First-principles data

compound, symmetry, case, method, remark, result
Rh at the Σ3 symmetric tilt boundary with (111) boundary plane and [1-10] tilt axis in fcc Cu, -, areal solute density 1/0.66 nm⁻², DFT (PBEsol), the same calculation in r2SCAN missed its lab check, segregation energy from a substitutional site in bulk Cu (negative if bound) (most stable site) 0.04 eV
rutile SnO2, P4_2/mnm, "Tc on the Sn site, N↑ − N↓ equivalent to 1 μB at q = +2 and 2 μB at q = +1", HISS, such values missed their lab check, emission width at 0 K (electron capture at charge +2) 0.52 eV
cerium-doped wurtzite ZnO (2.08% of the cation sites) with 2.08% compensating cation vacancies, -, "zero pressure, one Zn46CeO48 SQS, single-domain state", DFT (PBEsol), not checked against measurements, elastic constant C11 183 GPa; elastic constant C12 110 GPa; elastic constant C13 99 GPa; elastic constant C33 207 GPa; elastic constant C44 33 GPa
gaseous As(NEt2)2(OH)⁺, -, "doublet, cation of: bis(diethylamino)(hydroxy)arsine", ωB97X-D3(BJ), -, zero-point energy 8.012 eV
a-Ga-Zn-O (cation ratio Ga:Zn = 1:5), -, "Zn atom (bonded to 4 O; 3.96 Å from the defect) at an O vacancy holding two H (charge 0; as two H on metals; the missing O was bonded to 4 Zn; nearest metals Zn at 1.6 Å, Zn at 2.1 Å, Zn at 2.1 Å, Zn at 2.7 Å and Zn at 3.5 Å)", r2SCAN meta-GGA, not checked against measurements; a learned potential made the glass; includes a lasting rearrangement of the glass; with the core hole its sign may differ, initial-state Zn 1s binding-energy shift (relative to its element's mean in the defect-free film) 0.26 eV; initial-state Zn 1s binding-energy shift (relative to the same atom without the defect) -0.19 eV
amorphous SiO2 surface with 4.1 OH groups per nm², -, "band of the umbrella of SiH3 bonded to O (one mode per cell) at the reacting site after the step O-H* + SiH3(NiPr2) → O-SiH3* + HNiPr2, A_cell = 1.5 nm²", r2SCAN+rVV10, "one small patch, and a learned potential made the glass; the product may have lower forms", share of the named motion in the band 61 %
unpassivated diamond (100) 2×1 with symmetric dimers, -, "C atom (in C2H3O2; bonded to 2 O and C, and to C of the surface) of reacted acetic acid (split into C2H3O2 (on C) and H (on C)), adsorbed at a surface density of 0.99 × 10¹⁴ per cm²", r2SCAN on r2SCAN+rVV10 geometries, other products may be lower, "Bader charge of C (ground state) 0.86 e; Bader charge of C (with the core hole, counting its charge) -0.13 e; adsorbate's gain of Bader electrons with the core hole (which overstates the charge transfer) 0.71"
diamond cubic Si, Fd-3m, "complex formed by a substitutional Ge dopant and a substitutional S dopant, N↑ − N↓ equivalent to 1 μB at q = +1 and 0 μB at q = 0", HSE06 hybrid DFT, such values missed their lab check, emission width at 0 K (electron capture at charge +1) 0.06 eV; emission width at 0 K (hole capture at charge 0) 0.06 eV
perovskite SrZrO3 with 1 Na for Sr and 1 F for O in 8 formula units, -, "lowest arrangement found, stress-free, space group Pm, pseudocubic axes a ≤ b ≤ c", DFT-LDA, the same calculation in PBEsol on the r2SCAN+rVV10 structure missed its lab check, optical permittivity along a 4.61; optical permittivity along b 4.58; optical permittivity along c 4.43
MgO, Fm-3m, "Sc on Mg's site next to Ti on Mg's site, charge +1, spin 1, about C2v symmetry, nucleus: Ti with 6 O at 2.13 to 2.16 Å, part of the defect and with the most spin", HSE06 hybrid DFT, -, net spin on the atom (in its Voronoi cell) 1.558 electrons; net s spin on the atom (in its PAW sphere) 0.009 electrons; net p spin on the atom (in its PAW sphere) 0.012 electrons; net d spin on the atom (in its PAW sphere) 1.474 electrons
HfB2, P6/mmm, Y on Hf's site, r2SCAN meta-GGA, not checked against measurements; may not be converged with the cell's size, solution energy (against bulk Y and bulk Hf) 1.29 eV
zinc-blende InP, F-43m, "native In interstitial, N↑ − N↓ equivalent to 0 μB at q = +3 and 1 μB at q = +2", DD-r2SCAN + one-dimensional multiphonon theory with HSE06 coupling, "other routes probably dominate; depends on where the coupling is taken; such values missed their lab check badly, and real capture can be far faster", direct multiphonon capture cross-section at 300 K (hole capture at charge +2) 1.3e-23 cm²
shorted metal-ferroelectric-metal structure of Pca2_1 Hf0.5Zr0.5O2(001) with O-terminated RuO2(100) as top and bottom electrodes, -, "8 cation planes thick, ordered alloy, rutile RuO2 strained to fit the film, abrupt single-domain model, polarization counted from cubic fluorite, with 1/2 O removed and 1/2 N added for each outermost cation at its top interface", LDA on r2SCAN+rVV10 geometries, not checked against measurements; an electrode reconstructed; an energy is sensitive to spin, energy difference between the polarities (polarized up minus down) 0.27 J/m²
PF3 on P-precovered Rh(111) (6.0 P/nm²), -, lateral cell area: 1.01 nm², rev-vdW-DF2, -, net Bader charge on the adsorbate 0.04 e; work function change on adsorption 0.07 eV; highest harmonic wavenumber of the adsorbate 808 cm-1
amorphous In-Ga-Zn-O (In:Ga:Zn = 2:3:1), -, "Zn atom (bonded to 4 O; 2.87 Å from the defect) at interstitial H (charge -1; as H on metal; nearest metals Ga at 1.7 Å, In at 2.2 Å, Ga at 2.8 Å, Zn at 2.9 Å and In at 3.0 Å)", LAK on r2SCAN geometries, such values missed their lab check; a learned potential made the glass; usually not the lowest form at this charge; includes a lasting rearrangement of the glass, quadrupole coupling C_Q of ⁶⁷Zn 17.9 MHz
gaseous PMe2(NiPr2), -, name: (diisopropylamino)dimethylphosphine, ωB97X-D3(BJ), -, Hirshfeld charge on the P atom 0.14 e; Hirshfeld charge on each methyl ligand -0.04 e; Hirshfeld charge on the diisopropylamido ligand -0.06 e
"fluorinated wurtzite ZnO(10-10), with 11.9 F per nm²", -, "O atom (bonded to H and C; donating an H bond to F) of intact adsorbed HCOOH, coverage 0.75 per nm²", PBEsol ΔSCF on r2SCAN+rVV10 geometries, "its lab check passed, but had no case like this; the surface is metastable, as it has a lower form; at best metastable, as a reacted form is lower", "core-level O 1s binding energy (from the vacuum level of the adsorbate-free surface, calibrated to one measured line) 540.29 eV; core-level O 1s binding-energy shift (relative to the substrate's own line) 3.10 eV"
amorphous HfO2 with 6.7 OH per nm², -, "band of the bend of OH bonded to two Hf (mixed with the antisymmetric Hf-O stretch of OH bonded to two Hf; the 5th highest in wavenumber of 6 such; 3 modes per cell) at the reacting site before the step O-H* + O-HfCl3* → (O)2HfCl2* + HCl (earlier: HfCl4 binds at O-H and loses Cl as HCl), 1.2 nm² cell", rev-vdW-DF2, "not checked against measurements; one small patch, and a learned potential made the glass", "infrared intensity (per cell, field normal to the surface) 62 km/mol"
sapphire (Al2O3), -, "complex formed by Ca on the Al site and Ge on the Al site, charge +2, spin 1, about C1 symmetry, nucleus: O with 3 Al at 1.86 to 1.94 Å, 1 O at 2.13 Å and 1 Ca at 2.15 Å, 5.82 Å from the atom with the most spin", HSE06 hybrid DFT, -, principal ¹⁷O hyperfine value (smallest in size) 2.42 MHz; principal ¹⁷O hyperfine value (middle in size) 2.59 MHz; principal ¹⁷O hyperfine value (largest in size) -107 MHz; core-polarization part of the isotropic ¹⁷O hyperfine coupling 30.3 MHz
amorphous HfO2/amorphous In3GaZn2O8 heterostructure, -, In atom (bonded to 5 O at 2.02 to 2.20 Å; 2.9 Å from the defect's centre; 1.1 Å into the amorphous In3GaZn2O8 from the interface) at interstitial O (charge 0; 1.0 Å into the amorphous HfO2 from the interface) in a stack, HSE06 ΔSCF, atoms' shifts narrowly missed their lab check; one small model of the interface, core-level In 3d binding-energy shift (relative to the mean line inside the amorphous In3GaZn2O8 without the defect) -0.02 eV
initially clean Mo(211) after adsorption of 12.4 N atoms per nm², -, A = 0.97 nm² per surface cell, r2SCAN+rVV10, "a rebuilt layer, which a real surface needn't reach; r2SCAN+rVV10's magnetism here may be an artefact; this method missed its lab check on level shifts", work function 4.93 eV; change in work function from the unmodified surface 0.73 eV
a-In-Zn-O (cation ratio In:Zn = 5:1), -, "In atom (bonded to 5 O; 2.80 Å from the defect) at interstitial H (charge -1; as a hydroxyl; nearest metals In at 2.6 Å, In at 2.8 Å, In at 2.8 Å, In at 2.8 Å and In at 2.8 Å)", HSE06 on r2SCAN geometries, "such values missed their lab check, which had only other elements; a learned potential made the glass; it may ionize in a larger cell; metals trap two of the electrons, and in HSE06 such forms are almost never as stable as charge +1; includes a lasting rearrangement of the glass", quadrupole coupling C_Q of ¹¹⁵In -260 MHz
a-In-Ga-O (cation ratio In:Ga = 1:5), -, "O atom (bonded to 4 Ga; 3.86 Å from the defect) at interstitial H (charge -1; as a hydroxyl; nearest metals Ga at 2.2 Å, In at 2.6 Å, Ga at 2.8 Å, Ga at 2.8 Å and Ga at 3.1 Å)", LAK on r2SCAN geometries, "such values missed their lab check; a learned potential made the glass; metals trap two of the electrons, and in HSE06 such forms are almost never as stable as charge +1; includes a lasting rearrangement of the glass", quadrupole coupling C_Q of ¹⁷O -2.31 MHz
4H-SiC, P63mc, "vanadium (V, which isn't a vacancy) on Si's site next to interstitial H, on the quasi-cubic site of Si, net spin 1 μB at charge +1 and 2 μB at charge 0", DD-r2SCAN, such values missed their lab check, vertical emission energy if radiative (electron capture at charge +1) 1.65 eV; vertical photoionization energy (electron release from charge 0) 2.67 eV; vertical emission energy if radiative (hole capture at charge 0) 0.83 eV; vertical photoionization energy (hole release from charge +1) 1.85 eV